Simulation summary

Task: estimate the r²SCAN result for magnesium replacing silicon (Mg(Si)) in A15 SiV₃ (on 1 of 8 sublattice sites).
Answer: density of states within about 0.4 eV of the Fermi level 1.154 states/eV per atom

Task: estimate the r2SCAN+D3(BJ)-ATM result for Cd substituting for Zn (4-fold site) in Zn2TiO4 (space group P4322) (1 in 8).
Answer: theoretical widest gap near the Fermi level 2.816 eV and theoretical gap between filled and empty levels 2.816 eV
Experiment gives undoped Zn2TiO4 (cubic inverse spinel, Fd-3m) an optical gap of 3.44 eV (direct Tauc plot, phase assigned within multiphase powder, diffuse reflectance Tauc plot).

Task: estimate the LDA result for a 2D sheet of H₆Li₂O₆Pt (space group P3̄, trigonal) (layer number N = 1).
Answer: ionization energy 4.84 eV

Q: What does optB88-vdW give for Bi₂In₂Sn (space group C2/m, monoclinic) (remark: doubtful)?
A: The density of states within about 0.4 eV of the Fermi level is 0.457 states/eV per atom.

Task: estimate the r2SCAN+SOC result for a neutral P vacancy (site 1 of 7) in Ta3W2Mo2P7 (space group P3m1) (42-atom cell, from the pure elements).
Answer: formation energy 3.36 eV

Task: estimate the optB88-vdW result for the (11-20) surface of ZrNb3Al2C2 (space group P3m1) (4.7 Å film).
Answer: work function 3.42 eV

Q: What does optB88-vdW give for a neutral ruthenium antisite on the lutetium site (RuLu) in Ge₆Lu₄Ru₇ (space group Im3̄m, cubic) (vs. pure elements, 34 atoms/cell) (remark: doubtful: it includes the strain energy of another functional's geometry)?
A: The formation energy is 2.81 eV.

Q: What does r²SCAN give for a neutral cobalt vacancy defect (VCo) in CoPdZn₆ (space group P4/mmm, tetragonal) (calculated in a cell of 32 atoms)?
A: The density of states within about 0.4 eV of the Fermi level is 0.411 states/eV per atom.